Calculated properties

Formula	System	Functional	Remark	Hf 4f binding energy shift with respect to the same atom without the defect [eV]
a-HfO2-coated WSe2 monolayer	Hf atom (bonded to 6 O at 1.97 to 2.48 Å; 4.8 Å from the defect's centre; 3.5 Å into the amorphous HfO2 from the interface) at an O vacancy with added H (charge +3; 0.9 Å into the amorphous HfO2 from the interface) in a stack	HSE06 ΔSCF on HSE06+D3(BJ) geometries	atoms' shifts narrowly missed their lab check; one small model of the interface; includes a wider rearrangement of the stack; an unsure alignment; atoms move off their sites; the passivant doesn't stay bonded at the defect; the frozen core made Hf's shifts 21% too large in test molecules	0.76